## Mg2N2Zn (space group I4/mmm)
PET-OMat-S+D3(BJ) (machine-learned potential) results
average volume per atom: 12 Å³/atom